HSE06 run on monoclinic gallium(III) oxide, O–O defect pair (O(i)–O(i)), charge -1, spin 1/2, about Ci symmetry, nucleus: Ga with 5 O at 1.84 to 1.98 Å, 1.97 Å from the atom with the most spin, mean of 2 alike (remark: this charge is never the stable one; the sign means little, as η is near 1) finished: ⁶⁹Ga quadrupolar coupling constant CQ = 22.8 MHz, nuclear quadrupole coupling asymmetry η = 0.95
DD-PBE0 on HSE06 geometries run on hexagonal gallium(III) nitride, N-on-Ga antisite defect (N(Ga)), charge +3, spin 1/2, about Cs symmetry, nucleus: Ga with 4 N at 1.94 to 1.96 Å, 3.49 Å from the atom with the most spin finished: ⁶⁹Ga quadrupolar coupling constant CQ = 4.13 MHz, Voronoi spin population of the atom = -0.002 electrons